Q: What does r²SCAN+rVV10 give for orthorhombic ScTe$_{5}$ (Cmcm)?
A: The formation energy is -0.54 eV/atom.

Task: estimate the DFT (r2SCAN) result for tetragonal Hf$_{5}$CN$_{4}$ (I4/m).
Answer: elastic constant (C11) 543 GPa, elastic constant (C12) 154 GPa, elastic constant (C13) 120 GPa, elastic constant (C33) 590 GPa, elastic constant (C44) 154 GPa and elastic constant (C66) 177 GPa

Task: estimate the DFT (r2SCAN) result for monoclinic LiNd$_{2}$RhO$_{6}$ (P2$_{1}$/c).
Answer: nearest neighbours (Rh–O) 1.93 Å, nearest neighbours (Li–O) 2.02 Å and nearest neighbours (Nd–O) 2.36 Å

Task: estimate the r²SCAN+U result for alpha-iron(III) oxide-hydroxide.
Answer: electron effective mass 4.00 m_e

Q: What does DFT (r2SCAN) give for tetragonal cuprous sulfide (Cu$_{2}$S) (P4$_{3}$2$_{1}$2)?
A: The quadrupole coupling size (S) is 10.9 MHz and the highest NQR line (S) is 5.56 MHz.

Q: What does GW (G0W0 from r²SCAN) give for KTbGeS4 (P21) (remark: 4f levels left out)?
A: The computed band gap is 4.20 eV.

Q: What does r²SCAN+rVV10 give for orthorhombic La$_{4}$Sb$_{2}$TeS (Imma)?
A: The field gradient Vzz (Te) is 3.23 ×10²¹ V/m², the field gradient's asymmetry (Te) is 0.42, the field gradient Vzz (S) is 0.78 ×10²¹ V/m², the field gradient's asymmetry (S) is 0.29, the quadrupole coupling size (S) is 1.32 MHz and the highest NQR line (S) is 0.667 MHz.

Task: estimate the r²SCAN + spin-orbit coupling result for triclinic C$_{13}$H$_{13}$FO$_{4}$S (P-1).
Answer: valence spin splitting 0.00 meV, valence spin splitting coefficient α 0.00 eV Å, conduction spin splitting 0.00 meV and conduction spin splitting coefficient α 0.00 eV Å

Task: estimate the DFT (r2SCAN) result for Mg2ScSbO6 (R3).
Answer: r2SCAN gap without the coupling 4.64 eV

Q: What does GW (G0W0 from r²SCAN) give for hexagonal CaGa$_{2}$P$_{2}$ (P6$_{3}$/mmc)?
A: The computed least direct gap is 1.68 eV, the quasiparticle weight at valence top is 0.78, the quasiparticle weight at conduction bottom is 0.79, the computed band gap with spin-orbit coupling is 1.01 eV and the computed least direct gap with spin-orbit coupling is 1.68 eV.

Q: What does hybrid DFT (HSE06) give for monoclinic Ca$_{2}$RuN$_{2}$ (C2/m)?
A: The sizes of the largest moments within atomic spheres (Ru) is 0.83 μB and the sizes of the largest moments within atomic spheres (N) is 0.20 μB.

Task: estimate the hybrid DFT (HSE06) result for monoclinic Ti$_{5}$S$_{8}$ (Cm).
Answer: sizes of the largest moments within atomic spheres (Ti) 0.83 μB